First-principles data

| crystal | space group | case | functional | remark | result |
|---|---|---|---|---|---|
| amorphous InGaZnO_x (In/Ga/Zn molar ratio 2/3/1) | - | In atom (neighbours O at 2.09, 2.11, 2.20, 2.25 and 2.32 Å; H at 2.00 Å; nearest metal In at 2.98 Å; 2.0 Å from the defect) at an O vacancy holding one H (charge 0; as H on metal; the missing O was bonded to 1 In and 2 Ga; nearest metals Ga at 1.8 Å, Ga at 1.9 Å, In at 2.2 Å, Ga at 3.5 Å and Ga at 3.8 Å) | LAK on r2SCAN geometries | a learned potential made the glass; this form is never the stable one in HSE06 | spin-up minus spin-down s-electron count in the atomic PAW sphere -0.005 electrons; p-projected spin density integrated over the atomic PAW sphere -0.003 electrons; d-orbital spin population in the atom's PAW sphere 0.002 electrons |
| Cu2Al3 | P-3m1, trigonal | point defect N(i) | DFT-r2SCAN | not checked against measurements | formation energy relative to the most stable N site in the extreme Cu-rich limit, where a native defect has zero formation energy 0.65 eV; formation energy relative to the most stable N site in the extreme Al-rich limit, where a native defect has zero formation energy 1.12 eV; defect formation energy relative to the lowest-energy N site, with chemical potentials halfway between their extremes 0.88 eV |